DFT results

Within r2SCAN+rVV10, Pt1 S1 Se1 [P2₁/m] is found to have a m*e (∥ layers) of 0.29 m0, an electron density-of-states effective mass of 0.84 m0, an effective density of states in the conduction band at 300 K of 1.9e+19 cm⁻³, an energy distance from the lowest conduction band to the next of 0.49 eV, an effective mass of a hole (m*h) of 0.82 m0 and an in-plane effective mass of holes of 1.4 m0.
Br6 Mg1 Mn2 [C2/m] was studied in r2SCAN+U+rVV10, where its m*e (∥ layers) equals 1.3 m0, its electron density-of-states effective mass equals 4.2 m0, its effective density of states in the conduction band at 300 K equals 2.2e+20 cm⁻³, its spacing of the two lowest conduction bands in the spin channel of the CBM equals 0.21 eV, its effective mass of a hole (m*h) equals 1.8 m0 and its in-plane effective mass of holes equals 1.2 m0.
Al1 Bi2 Cl1 S4 [C2/m] was studied in r2SCAN+rVV10, where its m*e (∥ layers) equals 0.37 m0, its electron density-of-states effective mass equals 0.64 m0, its effective density of states in the conduction band at 300 K equals 1.3e+19 cm⁻³, its energy distance from the lowest conduction band to the next equals 0.63 eV, its effective mass of a hole (m*h) equals 0.73 m0 and its in-plane effective mass of holes equals 0.51 m0.
Within r2SCAN+rVV10, S4 Sn1 Zr1 [Pmn2₁] is found to have a m*e (∥ layers) of 0.35 m0, an electron density-of-states effective mass of 1.8 m0, an effective density of states in the conduction band at 300 K of 6.1e+19 cm⁻³, an energy distance from the lowest conduction band to the next of 0.00 eV, an effective mass of a hole (m*h) of 0.99 m0 and an in-plane effective mass of holes of 3.9 m0.
Within r2SCAN+rVV10, In1 Se3 [P1] is found to have a m*e (∥ layers) of 0.44 m0, an electron density-of-states effective mass of 1.0 m0, an effective density of states in the conduction band at 300 K of 2.6e+19 cm⁻³, an energy distance from the lowest conduction band to the next of 0.67 eV, an effective mass of a hole (m*h) of 0.98 m0 and an in-plane effective mass of holes of 0.66 m0.
Within r2SCAN+rVV10, P1 S4 Y1 [C2/m] is found to have a m*e (∥ layers) of 0.80 m0, an electron density-of-states effective mass of 1.5 m0, an effective density of states in the conduction band at 300 K of 4.4e+19 cm⁻³, an energy distance from the lowest conduction band to the next of 0.24 eV, an effective mass of a hole (m*h) of 2.0 m0 and an in-plane effective mass of holes of 1.7 m0.
Within r2SCAN+U+rVV10, Br4 O1 Rb1 W1 [C2/m] is found to have a m*e (∥ layers) of 1.8 m0, an electron density-of-states effective mass of 3.8 m0, an effective density of states in the conduction band at 300 K of 1.9e+20 cm⁻³, a spacing of the two lowest conduction bands in the spin channel of the CBM of 0.04 eV, an effective mass of a hole (m*h) of 3.6 m0 and an in-plane effective mass of holes of 9.1 m0.
SnN2S2 [C2/m] was studied in r2SCAN+rVV10, where its m*e (∥ layers) equals 0.39 m0, its electron density-of-states effective mass equals 2.3 m0, its effective density of states in the conduction band at 300 K equals 8.9e+19 cm⁻³, its energy distance from the lowest conduction band to the next equals 2.36 eV, its effective mass of a hole (m*h) equals 0.83 m0 and its in-plane effective mass of holes equals 0.55 m0.
Within r2SCAN+U+rVV10, TiICl2 [P-1] is found to have a m*e (∥ layers) of 4.2 m0, an electron density-of-states effective mass of 6.0 m0, an effective density of states in the conduction band at 300 K of 3.7e+20 cm⁻³, a spacing of the two lowest conduction bands in the spin channel of the CBM of 0.03 eV, an exchange splitting between the conduction band minima of the two spin channels of 0.60 eV and an effective mass of a hole (m*h) of 5.1 m0.
Bi1 Ga1 In2 S6 [P2₁/m] was studied in r2SCAN+rVV10, where its m*e (∥ layers) equals 0.46 m0, its electron density-of-states effective mass equals 0.96 m0, its effective density of states in the conduction band at 300 K equals 2.3e+19 cm⁻³, its energy distance from the lowest conduction band to the next equals 0.00 eV, its effective mass of a hole (m*h) equals 1.6 m0 and its in-plane effective mass of holes equals 1.6 m0.
Within r2SCAN+rVV10, Au1 P1 Se1 [Pca2₁] is found to have a m*e (∥ layers) of 0.28 m0, an electron density-of-states effective mass of 0.57 m0, an effective density of states in the conduction band at 300 K of 1.1e+19 cm⁻³, an energy distance from the lowest conduction band to the next of 0.24 eV, an effective mass of a hole (m*h) of 0.52 m0 and an in-plane effective mass of holes of 0.70 m0.
Within r2SCAN+U+rVV10, Cl6 Gd1 Mn1 [C2] is found to have a m*e (∥ layers) of 3.6 m0, an electron density-of-states effective mass of 2.5 m0, an effective density of states in the conduction band at 300 K of 1e+20 cm⁻³, a spacing of the two lowest conduction bands in the spin channel of the CBM of 2.75 eV, an exchange splitting between the conduction band minima of the two spin channels of 2.68 eV and an effective mass of a hole (m*h) of 2.0 m0.
Within r2SCAN+rVV10, TaSe2 [Pm] is found to have a m*e (∥ layers) of 1.1 m0, an electron density-of-states effective mass of 3.4 m0, an effective density of states in the conduction band at 300 K of 1.6e+20 cm⁻³, a spacing of the two lowest conduction bands in the spin channel of the CBM of 0.13 eV, an effective mass of a hole (m*h) of 1.3 m0 and an in-plane effective mass of holes of 0.96 m0.
MgCd2Br6 [C2/m] was studied in r2SCAN+rVV10, where its m*e (∥ layers) equals 0.33 m0, its electron density-of-states effective mass equals 0.33 m0, its effective density of states in the conduction band at 300 K equals 4.8e+18 cm⁻³, its energy distance from the lowest conduction band to the next equals 0.77 eV, its effective mass of a hole (m*h) equals 1.6 m0 and its in-plane effective mass of holes equals 1.9 m0.
H8 N2 O13 P4 Ti1 [P-1] was studied in r2SCAN+rVV10, where its m*e (∥ layers) equals 18 m0, its electron density-of-states effective mass equals 19 m0, its effective density of states in the conduction band at 300 K equals 2.1e+21 cm⁻³, its energy distance from the lowest conduction band to the next equals 0.00 eV, its effective mass of a hole (m*h) equals 28 m0 and its in-plane effective mass of holes equals 19 m0.
Within r2SCAN+U+rVV10, Mn(HSO₄)₂·H₂O [P2₁/c] is found to have a m*e (∥ layers) of 0.52 m0, an electron density-of-states effective mass of 0.52 m0, an effective density of states in the conduction band at 300 K of 9.4e+18 cm⁻³, a spacing of the two lowest conduction bands in the spin channel of the CBM of 0.43 eV, an effective mass of a hole (m*h) of 8.3 m0 and an in-plane effective mass of holes of 5.5 m0.
Within r2SCAN+rVV10, S4 Te1 Zr1 [P2/m] is found to have a m*e (∥ layers) of 0.42 m0, an electron density-of-states effective mass of 1.7 m0, an effective density of states in the conduction band at 300 K of 5.4e+19 cm⁻³, an energy distance from the lowest conduction band to the next of 0.09 eV, an effective mass of a hole (m*h) of 0.26 m0 and an in-plane effective mass of holes of 0.19 m0.
Within r2SCAN+rVV10, S1 Se1 Si1 [P2₁/c] is found to have a m*e (∥ layers) of 0.80 m0, an electron density-of-states effective mass of 2.5 m0, an effective density of states in the conduction band at 300 K of 9.8e+19 cm⁻³, an energy distance from the lowest conduction band to the next of 0.00 eV, an effective mass of a hole (m*h) of 2.6 m0 and an in-plane effective mass of holes of 2.5 m0.
La2 O7 Pb4 [P-1] was studied in r2SCAN+rVV10, where its m*e (∥ layers) equals 0.59 m0, its electron density-of-states effective mass equals 2.8 m0, its effective density of states in the conduction band at 300 K equals 1.2e+20 cm⁻³, its energy distance from the lowest conduction band to the next equals 0.02 eV, its effective mass of a hole (m*h) equals 2.1 m0 and its in-plane effective mass of holes equals 2.1 m0.
Cl2 Nb1 O1 [C2/m] was studied in r2SCAN+rVV10, where its m*e (∥ layers) equals 0.66 m0, its electron density-of-states effective mass equals 1.4 m0, its effective density of states in the conduction band at 300 K equals 4.3e+19 cm⁻³, its energy distance from the lowest conduction band to the next equals 0.29 eV, its effective mass of a hole (m*h) equals 21 m0 and its in-plane effective mass of holes equals 24 m0.
I1 Se1 Tb1 [Pmmn] was studied in r2SCAN+rVV10, where its m*e (∥ layers) equals 0.71 m0, its electron density-of-states effective mass equals 1.1 m0, its effective density of states in the conduction band at 300 K equals 3e+19 cm⁻³, its energy distance from the lowest conduction band to the next equals 0.00 eV, its effective mass of a hole (m*h) equals 0.87 m0 and its in-plane effective mass of holes equals 0.82 m0.
LaYNBr3 [C2/m] was studied in r2SCAN+rVV10, where its m*e (∥ layers) equals 1.8 m0, its electron density-of-states effective mass equals 1.6 m0, its effective density of states in the conduction band at 300 K equals 5.3e+19 cm⁻³, its energy distance from the lowest conduction band to the next equals 1.21 eV, its effective mass of a hole (m*h) equals 2.4 m0 and its in-plane effective mass of holes equals 1.6 m0.
C₂₄H₂₆Cd₂N₄O₁₀ [P-1] was studied in r2SCAN+rVV10, where its m*e (∥ layers) equals 6.0 m0, its electron density-of-states effective mass equals 9.4 m0, its effective density of states in the conduction band at 300 K equals 7.2e+20 cm⁻³, its energy distance from the lowest conduction band to the next equals 0.06 eV, its in-plane effective mass of holes equals 38 m0 and its mh* (DOS) equals 16 m0.
Ga1 N1 O1 Sn1 [Pca2₁] was studied in r2SCAN+rVV10, where its m*e (∥ layers) equals 0.63 m0, its electron density-of-states effective mass equals 0.89 m0, its effective density of states in the conduction band at 300 K equals 2.1e+19 cm⁻³, its energy distance from the lowest conduction band to the next equals 0.23 eV, its effective mass of a hole (m*h) equals 0.74 m0 and its in-plane effective mass of holes equals 2.6 m0.
Within r2SCAN+rVV10, In2 Se5 [Cc] is found to have a m*e (∥ layers) of 0.31 m0, an electron density-of-states effective mass of 0.35 m0, an effective density of states in the conduction band at 300 K of 5.2e+18 cm⁻³, an energy distance from the lowest conduction band to the next of 0.28 eV, an effective mass of a hole (m*h) of 1.6 m0 and an in-plane effective mass of holes of 1.2 m0.
Br6 In1 Rh1 [C2] was studied in r2SCAN+rVV10, where its m*e (∥ layers) equals 3.3 m0, its electron density-of-states effective mass equals 3.7 m0, its effective density of states in the conduction band at 300 K equals 1.8e+20 cm⁻³, its energy distance from the lowest conduction band to the next equals 0.16 eV, its effective mass of a hole (m*h) equals 2.2 m0 and its in-plane effective mass of holes equals 2.6 m0.
Within r2SCAN+U+rVV10, I4 Pb1 V1 [C2/m] is found to have a m*e (∥ layers) of 1.6 m0, an electron density-of-states effective mass of 1.1 m0, an effective density of states in the conduction band at 300 K of 2.8e+19 cm⁻³, a spacing of the two lowest conduction bands in the spin channel of the CBM of 0.17 eV, an exchange splitting between the conduction band minima of the two spin channels of 0.19 eV and an effective mass of a hole (m*h) of 1.7 m0.
Within r2SCAN+rVV10, C6H20I4N2O2Pb [P21/c] is found to have a m*e (∥ layers) of 0.23 m0, an electron density-of-states effective mass of 1.5 m0, an effective density of states in the conduction band at 300 K of 4.7e+19 cm⁻³, an energy distance from the lowest conduction band to the next of 0.00 eV, an effective mass of a hole (m*h) of 0.53 m0 and an in-plane effective mass of holes of 0.46 m0.
Cl4 Cu1 Sc1 [C2/c] was studied in r2SCAN+rVV10, where its m*e (∥ layers) equals 1.9 m0, its electron density-of-states effective mass equals 2.7 m0, its effective density of states in the conduction band at 300 K equals 1.1e+20 cm⁻³, its energy distance from the lowest conduction band to the next equals 0.00 eV, its effective mass of a hole (m*h) equals 4.6 m0 and its in-plane effective mass of holes equals 3.4 m0.
B1 F13 Sn5 [P2₁/c] was studied in r2SCAN+rVV10, where its m*e (∥ layers) equals 4.0 m0, its electron density-of-states effective mass equals 6.5 m0, its effective density of states in the conduction band at 300 K equals 4.1e+20 cm⁻³, its energy distance from the lowest conduction band to the next equals 0.00 eV, its effective mass of a hole (m*h) equals 18 m0 and its in-plane effective mass of holes equals 29 m0.
C₁₂H₁₄CdCl₄N₂ [P2₁/c] was studied in r2SCAN+rVV10, where its m*e (∥ layers) equals 5.7 m0, its electron density-of-states effective mass equals 8.4 m0, its effective density of states in the conduction band at 300 K equals 6.1e+20 cm⁻³, its energy distance from the lowest conduction band to the next equals 0.00 eV, its effective mass of a hole (m*h) equals 20 m0 and its in-plane effective mass of holes equals 18 m0.
Within r2SCAN+rVV10, AlTeBr [P21/c] is found to have a m*e (∥ layers) of 0.93 m0, an electron density-of-states effective mass of 2.8 m0, an effective density of states in the conduction band at 300 K of 1.2e+20 cm⁻³, an energy distance from the lowest conduction band to the next of 0.00 eV, an effective mass of a hole (m*h) of 1.2 m0 and an in-plane effective mass of holes of 1.3 m0.